* amorphous In-Ga-Zn oxide (In:Ga:Zn = 2:1:1), O atom (bonded to 1 In, 2 Ga and 1 Zn at 1.96 to 2.16 Å), defect-free, quenched sample 8: LAK on r2SCAN geometries (remark: such values missed their lab check; a learned potential made the glass; the sign means little, as η is near 1) electric quadrupole coupling constant C_Q of the O-17 nucleus 1.26 MHz
* amorphous In-Zn oxide (In:Zn = 1:3), O atom (bonded to 2 In and 2 Zn at 1.95 to 2.32 Å), defect-free, quenched sample 5: r2SCAN with semicore states (remark: such values missed their lab check; a learned potential made the glass) electric quadrupole coupling constant C_Q of the O-17 nucleus 2.69 MHz
* amorphous In-Ga-Zn oxide (In:Ga:Zn = 1:4:1), O atom (bonded to 3 Ga and 1 Zn at 1.85 to 2.20 Å), defect-free, quenched sample 5: r2SCAN with semicore states (remark: such values missed their lab check; a learned potential made the glass) electric quadrupole coupling constant C_Q of the O-17 nucleus 3.94 MHz
* amorphous In-Ga-Zn oxide (In:Ga:Zn = 1:3:2), O atom (bonded to 2 In, 1 Ga and 1 Zn; 2.82 Å from the defect) at interstitial H (charge +1; as a hydroxyl; nearest metals Zn at 2.3 Å, In at 2.6 Å, Ga at 2.8 Å, Zn at 2.9 Å and Ga at 2.9 Å): LAK on r2SCAN geometries (remark: such values missed their lab check; a learned potential made the glass; includes a lasting rearrangement of the glass) electric quadrupole coupling constant C_Q of the O-17 nucleus 2.80 MHz
* amorphous In-Ga oxide (In:Ga = 1:2), O atom (bonded to 1 In and 2 Ga; to 1 In and 3 Ga without the defect; 3.33 Å from the defect) at an O vacancy holding one H (charge +1; as H on metal; the missing O was bonded to 1 In and 2 Ga; nearest metals Ga at 1.8 Å, Ga at 1.9 Å, In at 2.1 Å, Ga at 3.0 Å and Ga at 3.3 Å): DFT (r2SCAN) (remark: such values missed their lab check; a learned potential made the glass) electric quadrupole coupling constant C_Q of the O-17 nucleus 3.02 MHz, asymmetry parameter of the nuclear quadrupole interaction 0.18
* amorphous indium gallium zinc oxide with an atomic ratio of In:Ga:Zn = 2:3:1, O atom (bonded to 2 In, 1 Ga and 1 Zn; 3.42 Å from the defect) at an O vacancy (charge 0; the missing O was bonded to 2 In and 1 Ga; nearest metals Ga at 1.5 Å, In at 2.4 Å, In at 2.5 Å, Zn at 2.9 Å and Ga at 2.9 Å): LAK on r2SCAN geometries (remark: such values missed their lab check; a learned potential made the glass) electric quadrupole coupling constant C_Q of the O-17 nucleus -2.92 MHz
* amorphous In-Ga mixed oxide with a molar In-to-Ga ratio of 1:5, O atom (bonded to 3 Ga; 3.15 Å from the defect) at an O vacancy with two H 3.9 and 4.1 Å away (charge 0; as two H on metals; the missing O was bonded to 3 Ga; the metals nearest to the vacant site are Ga at 2.1 Å, Ga at 2.1 Å, Ga at 2.8 Å, Ga at 2.9 Å and Ga at 2.9 Å): HSE06 on r2SCAN geometries (remark: such values missed their lab check; a learned potential made the glass; includes a lasting rearrangement of the glass) electric quadrupole coupling constant C_Q of the O-17 nucleus 5.30 MHz
* amorphous In-Zn mixed oxide with a molar In-to-Zn ratio of 5:1, O atom (bonded to 4 In; 3.23 Å from the defect) at two interstitial H from a split H2 (charge 0; as one H on metal and a hydroxyl; the metals nearest to either H are In at 1.8 Å, Zn at 2.3 Å, In at 2.6 Å, In at 2.8 Å and In at 3.2 Å): DFT (r2SCAN) (remark: such values missed their lab check; a learned potential made the glass) electric quadrupole coupling constant C_Q of the O-17 nucleus 3.35 MHz, asymmetry parameter of the nuclear quadrupole interaction 0.64
* amorphous indium gallium zinc oxide with an atomic ratio of In:Ga:Zn = 2:1:3, O atom (bonded to 1 In, 1 Ga and 2 Zn; 3.45 Å from the defect) at two interstitial H from a split H2 (charge 0; as one H on metal and a hydroxyl; the metals nearest to either H are Zn at 1.7 Å, Zn at 1.8 Å, Zn at 2.2 Å, In at 2.6 Å and In at 2.8 Å): DFT (r2SCAN) (remark: such values missed their lab check; a learned potential made the glass) electric quadrupole coupling constant C_Q of the O-17 nucleus -1.98 MHz, asymmetry parameter of the nuclear quadrupole interaction 0.88
* amorphous Ga-Zn mixed oxide with a molar Ga-to-Zn ratio of 2:1, O atom (bonded to 2 Ga and 2 Zn; 2.57 Å from the defect) at an O vacancy (charge 0; the missing O was bonded to 2 Ga and 1 Zn; nearest metals Zn at 1.3 Å, Ga at 1.6 Å, Ga at 2.8 Å, Ga at 3.2 Å and Ga at 3.5 Å): DFT (r2SCAN) (remark: such values missed their lab check; a learned potential made the glass; includes a lasting rearrangement of the glass) electric quadrupole coupling constant C_Q of the O-17 nucleus 2.35 MHz, asymmetry parameter of the nuclear quadrupole interaction 0.54
* amorphous indium gallium zinc oxide with an atomic ratio of In:Ga:Zn = 10:1:1, O atom (bonded to 3 In at 2.05 to 2.12 Å), defect-free, melt-quenched sample 5: r2SCAN with semicore states (remark: such values missed their lab check; a learned potential made the glass) electric quadrupole coupling constant C_Q of the O-17 nucleus 4.27 MHz
* amorphous In-Ga-Zn oxide (In:Ga:Zn = 4:2:3), O atom (bonded to 1 Ga and 2 Zn; 3.26 Å from the defect) at an O vacancy (charge 0; the missing O was bonded to 2 In and 1 Zn; nearest metals In at 1.8 Å, Zn at 2.0 Å, In at 2.1 Å, In at 3.5 Å and Ga at 3.5 Å): LAK on r2SCAN geometries (remark: such values missed their lab check; a learned potential made the glass) electric quadrupole coupling constant C_Q of the O-17 nucleus 3.99 MHz
* amorphous Ga-Zn mixed oxide with a molar Ga-to-Zn ratio of 1:2, O atom (bonded to 1 Ga and 2 Zn; 2.68 Å from the defect) at an O vacancy (charge +2; the missing O was bonded to 4 Zn; nearest metals Zn at 2.4 Å, Zn at 2.5 Å, Zn at 2.7 Å, Zn at 2.8 Å and Zn at 3.2 Å): HSE06 on r2SCAN geometries (remark: such values missed their lab check; a learned potential made the glass) electric quadrupole coupling constant C_Q of the O-17 nucleus 3.55 MHz
* amorphous indium gallium zinc oxide with an atomic ratio of In:Ga:Zn = 1:3:6, O atom (neighbours Ga at 1.90 Å (which has 4 O), Zn at 1.97 Å (4 O), Zn at 2.03 Å (3 O), In at 2.17 Å (5 O); 2.61 Å from the defect) at an O vacancy (charge 0; the missing O was bonded to 1 Ga and 3 Zn; nearest metals Ga at 1.6 Å, Zn at 1.7 Å, Zn at 1.8 Å, Zn at 2.7 Å and Zn at 3.0 Å): LAK on r2SCAN geometries (remark: such values missed their lab check; a learned potential made the glass) electric quadrupole coupling constant C_Q of the O-17 nucleus 2.04 MHz, asymmetry parameter of the nuclear quadrupole interaction 0.14
* amorphous indium gallium zinc oxide with an atomic ratio of In:Ga:Zn = 3:2:1, O atom (bonded to 2 In, 1 Ga and 1 Zn at 1.89 to 2.19 Å), defect-free, melt-quenched sample 3: r2SCAN with semicore states (remark: such values missed their lab check; a learned potential made the glass) electric quadrupole coupling constant C_Q of the O-17 nucleus 1.68 MHz
* amorphous In-Ga-Zn oxide (In:Ga:Zn = 4:1:1), O atom (bonded to 3 In; 2.80 Å from the defect) at an O vacancy (charge 0; the missing O was bonded to 4 In; nearest metals In at 2.0 Å, In at 2.1 Å, In at 2.5 Å, In at 2.7 Å and Ga at 3.4 Å): DFT (r2SCAN) (remark: such values missed their lab check; a learned potential made the glass) electric quadrupole coupling constant C_Q of the O-17 nucleus 5.19 MHz, asymmetry parameter of the nuclear quadrupole interaction 0.23
* a-InGaZnO4 (cooling rate 270 K/ps), O atom (bonded to 2 In and 1 Zn; 3.49 Å from the defect) at an O vacancy with one H 3.5 Å away (charge -1; as H on metal; the missing O was bonded to 1 In and 3 Zn; the metals nearest to the vacant site are In at 1.6 Å, In at 1.8 Å, Zn at 2.0 Å, Zn at 3.6 Å and In at 3.9 Å): DFT (r2SCAN) (remark: such values missed their lab check; a learned potential made the glass; metals trap two of the electrons, and in HSE06 such forms are almost never as stable as charge +1; includes a lasting rearrangement of the glass) electric quadrupole coupling constant C_Q of the O-17 nucleus 5.37 MHz, asymmetry parameter of the nuclear quadrupole interaction 0.86
* amorphous In-Zn mixed oxide with a molar In-to-Zn ratio of 1:5, O atom (bonded to 4 Zn; 3.73 Å from the defect) at interstitial H (charge -1; as H on metal; nearest metals In at 1.8 Å, Zn at 2.7 Å, In at 2.8 Å, Zn at 2.9 Å and Zn at 2.9 Å): HSE06 on r2SCAN geometries (remark: such values missed their lab check; a learned potential made the glass; usually not the lowest form at this charge; includes a lasting rearrangement of the glass) electric quadrupole coupling constant C_Q of the O-17 nucleus 2.21 MHz
* amorphous In-Ga oxide (In:Ga = 1:1), O atom (neighbours Ga at 1.85 Å (which has 5 O), Ga at 1.90 Å (6 O), Ga at 1.95 Å (5 O); 3.39 Å from the defect) at an O vacancy holding one H (charge +1; as H on metal; the missing O was bonded to 1 In and 2 Ga; nearest metals Ga at 1.9 Å, In at 2.3 Å, Ga at 2.8 Å, In at 3.5 Å and In at 3.6 Å): DFT (r2SCAN) (remark: such values missed their lab check; a learned potential made the glass) electric quadrupole coupling constant C_Q of the O-17 nucleus 4.55 MHz, asymmetry parameter of the nuclear quadrupole interaction 0.49
* amorphous In-Zn oxide (In:Zn = 1:1), O atom (bonded to 3 In; 3.46 Å from the defect) at an O vacancy holding two H (charge +2; as one H on metal and a hydroxyl; the missing O was bonded to 3 In and 1 Zn; nearest metals Zn at 1.8 Å, In at 2.2 Å, In at 2.3 Å, In at 2.8 Å and In at 3.0 Å): HSE06 on r2SCAN geometries (remark: such values missed their lab check; a learned potential made the glass) electric quadrupole coupling constant C_Q of the O-17 nucleus 5.93 MHz
* amorphous In-Ga mixed oxide with a molar In-to-Ga ratio of 3:1, O atom (bonded to 2 In and 1 Ga; 3.62 Å from the defect) at interstitial H (charge -1; as H on metal; nearest metals In at 1.7 Å, In at 2.0 Å, In at 3.0 Å, In at 3.3 Å and In at 3.4 Å): LAK on r2SCAN geometries (remark: such values missed their lab check; a learned potential made the glass; usually not the lowest form at this charge) electric quadrupole coupling constant C_Q of the O-17 nucleus 4.96 MHz
* amorphous In-Ga mixed oxide with a molar In-to-Ga ratio of 2:1, O atom (bonded to 3 In and 1 Ga; 2.95 Å from the defect) at an O vacancy holding one H (charge +1; as H on metal; the missing O was bonded to 1 In and 2 Ga; nearest metals Ga at 1.9 Å, Ga at 2.5 Å, In at 2.6 Å, In at 2.9 Å and Ga at 3.6 Å): DFT (r2SCAN) (remark: such values missed their lab check; a learned potential made the glass) electric quadrupole coupling constant C_Q of the O-17 nucleus 3.82 MHz, asymmetry parameter of the nuclear quadrupole interaction 0.69
* amorphous indium gallium zinc oxide with an atomic ratio of In:Ga:Zn = 2:1:2, O atom (bonded to 2 Ga and 2 Zn; 3.41 Å from the defect) at an O vacancy holding one H (charge +1; as H on metal; the missing O was bonded to 1 In and 3 Zn; nearest metals Zn at 1.9 Å, Zn at 2.3 Å, Zn at 2.5 Å, In at 2.8 Å and Zn at 3.8 Å): HSE06 on r2SCAN geometries (remark: such values missed their lab check; a learned potential made the glass) electric quadrupole coupling constant C_Q of the O-17 nucleus 3.86 MHz
* amorphous Ga-Zn mixed oxide with a molar Ga-to-Zn ratio of 1:5, O atom (bonded to 4 Zn at 1.94 to 2.10 Å), defect-free, melt-quenched sample 7: r2SCAN with semicore states (remark: such values missed their lab check; a learned potential made the glass) electric quadrupole coupling constant C_Q of the O-17 nucleus 1.74 MHz